ordered W0.25Mo0.75Si2 (C2/m, No. 12), +0.8% (001) biaxial strain / DFT (PBEsol) / density of states N(E) averaged over approximately EF ± 0.4 eV 0.129 states/eV per atom / E_strained − E_unstrained 2.674 meV per atom / average in-plane stress (σxx + σyy)/2 (tensile > 0) 4.076 GPa
6H-SiC (P6_3mc, No. 186), P63mc before relaxation / GFN1-xTB (tight binding) / relative energy E_rel (reference: R3m structure) -0.85 meV per atom
In3As2Sb (P3m1, No. 156) / DFT (PBE) / mean atomic volume 32 Å³/atom
LiAgTa2O6 (R3, No. 146) / DFT (PBE) (remark: doubtful) / reciprocal of the direction-averaged inverse hole effective mass 2.028 mₑ